| crystal | system | functional | remark | activation barrier (from the start of the path) [eV] | transition-state energy (relative to the separated reactants) [eV] |
|---|---|---|---|---|---|
| a-SiO2 (4.1 OH/nm²) | etch step (*O)SiF3 + HF(g) + MeOH(g) → *OH + CH3OH(g) + SiF4(g) (HF breaking the last Si-O back bond, with MeOH as the proton's relay; once the site has reacted with 2 HF), Si site, reactant r(Si-F) = 1.56, 1.57, 1.57 Å and r(Si-O) = 1.60 Å, rupture of the 1.60 Å bond, A_cell = 1.45 nm² | HSE06-D3(BJ)//r²SCAN+rVV10 with a ωB97M-V cluster correction | r2SCAN+rVV10 missed its lab check on barriers; a higher saddle may lie on the way; a lower path may exist; one patch of a glass that a learned potential made; one site of one small amorphous model; the saddle covers only a later part of the step; the surface is metastable, as it has a lower form | 0.91 | -0.43 |